Zr5Sb3As (P63/mcm) / r²SCAN / n(As 4s) per atom summed over filled states: 1.5 / As 4s-band center vs. EF (occupied states): -12.18 eV / n(As 4p) per atom summed over filled states: 3.6 / As 4p-band center vs. EF (occupied states): -4.30 eV
GaZn6CuBa2 (R-3m, no. 166) / r²SCAN / n(Ba 5p) per atom summed over filled states: 6.0 / Ba 5p-band center vs. EF (occupied states): -13.95 eV / n(Cu 3d) per atom summed over filled states: 9.8 / Cu 3d-band center vs. EF (occupied states): -3.45 eV / n(Zn 3d) per atom summed over filled states: 10 / Zn 3d-band center vs. EF (occupied states): -7.46 eV
Y3C4 (P4/mnc, no. 128) / r²SCAN / n(Y 4d) per atom summed over filled states: 1.8 / Y 4d-band center vs. EF (occupied states): -2.95 eV / n(C 2p) per atom summed over filled states: 3.2 / C 2p-band center vs. EF (occupied states): -3.69 eV
CrMn2Pt (P4/mmm) / r²SCAN / n(Cr 3d) per atom summed over filled states: 5.0 / Cr 3d-band center vs. EF (occupied states): -2.59 eV / n(Mn 3d) per atom summed over filled states: 5.6 / Mn 3d-band center vs. EF (occupied states): -3.17 eV / n(Pt 5d) per atom summed over filled states: 9.1 / Pt 5d-band center vs. EF (occupied states): -4.07 eV
YSeO4Cl (C2/m, no. 12) / r²SCAN / n(O 2p) per atom summed over filled states: 4.9 / occupied O 2p band center relative to the valence band maximum: -3.46 eV
Sn8MnY4 (Pmm2, no. 25) / r²SCAN / n(Sn 5p) per atom summed over filled states: 2.8 / Sn 5p-band center vs. EF (occupied states): -2.76 eV
In3PTe3 (Pmn21, no. 31) / r2SCAN+rVV10 / n(In 5s) per atom summed over filled states: 1.1 / occupied In 5s band center relative to the valence band maximum: -6.73 eV / n(In 5p) per atom summed over filled states: 1.7 / n(P 3p) per atom summed over filled states: 3.8 / occupied P 3p band center relative to the valence band maximum: -3.73 eV / n(Te 5s) per atom summed over filled states: 1.7
CrV2B2 (P4/mbm, no. 127) / r²SCAN / n(V 3d) per atom summed over filled states: 3.9 / V 3d-band center vs. EF (occupied states): -2.67 eV / n(Cr 3d) per atom summed over filled states: 5.1 / Cr 3d-band center vs. EF (occupied states): -2.31 eV / n(B 2p) per atom summed over filled states: 2.7 / B 2p-band center vs. EF (occupied states): -4.10 eV
AcLa3Cs4Te8 (R-3m, no. 166) / r2SCAN+rVV10 / n(Ac 5f) per atom summed over filled states: 0.4 / occupied Ac 5f band center relative to the valence band maximum: -1.93 eV / n(Te 5s) per atom summed over filled states: 1.7 / occupied Te 5s band center relative to the valence band maximum: -9.62 eV / n(Te 5p) per atom summed over filled states: 4.8 / occupied Te 5p band center relative to the valence band maximum: -1.10 eV
Fr2LiPS4 (Fddd) / r2SCAN+rVV10 / n(P 3p) per atom summed over filled states: 2.8 / n(S 3p) per atom summed over filled states: 4.9 / occupied S 3p band center relative to the valence band maximum: -1.73 eV
AuRb6I2Cl3 (C2/m, no. 12) / r2SCAN+rVV10 / n(Rb 4p) per atom summed over filled states: 6.0 / occupied Rb 4p band center relative to the valence band maximum: -9.85 eV / n(Au 5d) per atom summed over filled states: 10 / occupied Au 5d band center relative to the valence band maximum: -1.00 eV / n(I 5p) per atom summed over filled states: 5.7 / occupied I 5p band center relative to the valence band maximum: -0.95 eV
ScEuGe (I4/mmm, no. 139) / r²SCAN / n(Ge 4s) per atom summed over filled states: 1.4 / Ge 4s-band center vs. EF (occupied states): -8.09 eV / n(Ge 4p) per atom summed over filled states: 3.3 / Ge 4p-band center vs. EF (occupied states): -1.83 eV
IrNi12Co3 (P4/mmm, no. 123) / r²SCAN / n(Co 3d) per atom summed over filled states: 7.7 / Co 3d-band center vs. EF (occupied states): -3.08 eV / n(Ni 3d) per atom summed over filled states: 8.8 / Ni 3d-band center vs. EF (occupied states): -2.46 eV / n(Ir 5d) per atom summed over filled states: 8.1 / Ir 5d-band center vs. EF (occupied states): -3.45 eV
C3H12NNaO8P2 (P-1) / r2SCAN+rVV10 / n(C 2p) per atom summed over filled states: 2.9 / occupied C 2p band center relative to the valence band maximum: -5.10 eV / n(P 3p) per atom summed over filled states: 1.3 / occupied P 3p band center relative to the valence band maximum: -5.35 eV / n(O 2p) per atom summed over filled states: 5.0 / occupied O 2p band center relative to the valence band maximum: -3.33 eV
OsPa3Cs2O12 (R-3m, no. 166) / r²SCAN / n(Cs 5p) per atom summed over filled states: 6.0 / Cs 5p-band center vs. EF (occupied states): -8.18 eV / n(Pa 6d) per atom summed over filled states: 1.6 / Pa 6d-band center vs. EF (occupied states): -4.03 eV / n(Pa 5f) per atom summed over filled states: 1.5 / Pa 5f-band center vs. EF (occupied states): -2.84 eV
CuPtZr4 (P4/mmm, no. 123) / r²SCAN / n(Zr 4d) per atom summed over filled states: 3.1 / Zr 4d-band center vs. EF (occupied states): -1.76 eV / n(Pt 5d) per atom summed over filled states: 8.9 / Pt 5d-band center vs. EF (occupied states): -4.07 eV / n(Cu 3d) per atom summed over filled states: 9.7 / Cu 3d-band center vs. EF (occupied states): -3.29 eV
C10H3Cl6NO (P21, no. 4) / r2SCAN+rVV10 / n(C 2p) per atom summed over filled states: 2.5 / occupied C 2p band center relative to the valence band maximum: -5.66 eV / n(H 1s) per atom summed over filled states: 0.6 / occupied H 1s band center relative to the valence band maximum: -7.19 eV / n(O 2p) per atom summed over filled states: 4.6 / occupied O 2p band center relative to the valence band maximum: -5.78 eV
Pd3PtAu6 (P21/m) / r²SCAN / n(Pd 4d) per atom summed over filled states: 9.4 / Pd 4d-band center vs. EF (occupied states): -2.07 eV / n(Pt 5d) per atom summed over filled states: 9.1 / Pt 5d-band center vs. EF (occupied states): -2.50 eV / n(Au 5d) per atom summed over filled states: 9.7 / Au 5d-band center vs. EF (occupied states): -4.08 eV
AgMnZr2 (P4/mmm, no. 123) / r²SCAN / n(Zr 4d) per atom summed over filled states: 3.2 / Zr 4d-band center vs. EF (occupied states): -1.72 eV / n(Mn 3d) per atom summed over filled states: 5.6 / Mn 3d-band center vs. EF (occupied states): -2.76 eV / n(Ag 4d) per atom summed over filled states: 9.7 / Ag 4d-band center vs. EF (occupied states): -5.26 eV
Pt12Ni6Mn (R-3, no. 148) / r²SCAN / n(Mn 3d) per atom summed over filled states: 5.5 / Mn 3d-band center vs. EF (occupied states): -2.88 eV / n(Ni 3d) per atom summed over filled states: 8.7 / Ni 3d-band center vs. EF (occupied states): -2.14 eV / n(Pt 5d) per atom summed over filled states: 9.0 / Pt 5d-band center vs. EF (occupied states): -3.61 eV
Au3Pd3Ca2 (Pmmm, no. 47) / r²SCAN / n(Pd 4d) per atom summed over filled states: 9.6 / Pd 4d-band center vs. EF (occupied states): -2.50 eV / n(Au 5d) per atom summed over filled states: 9.8 / Au 5d-band center vs. EF (occupied states): -4.57 eV
Cu4Pt5Pd (P4/mmm, no. 123) / r²SCAN / n(Pd 4d) per atom summed over filled states: 9.2 / Pd 4d-band center vs. EF (occupied states): -2.74 eV / n(Pt 5d) per atom summed over filled states: 9.1 / Pt 5d-band center vs. EF (occupied states): -3.02 eV / n(Cu 3d) per atom summed over filled states: 9.7 / Cu 3d-band center vs. EF (occupied states): -2.36 eV
Na2SnGeO5 (P4/nmm) / r²SCAN / n(Sn 5s) per atom summed over filled states: 0.7 / occupied Sn 5s band center relative to the valence band maximum: -6.02 eV / n(Sn 5p) per atom summed over filled states: 0.9 / occupied Sn 5p band center relative to the valence band maximum: -3.27 eV / n(Ge 4s) per atom summed over filled states: 0.5 / occupied Ge 4s band center relative to the valence band maximum: -6.98 eV
Np3Hg2CsCl12 (C2/m, no. 12) / r2SCAN+U / n(Cs 5p) per atom summed over filled states: 6.0 / Cs 5p-band center vs. EF (occupied states): -7.87 eV / n(Hg 5d) per atom summed over filled states: 10 / Hg 5d-band center vs. EF (occupied states): -5.29 eV / n(Np 6d) per atom summed over filled states: 1.9 / n(Np 5f) per atom summed over filled states: 4.0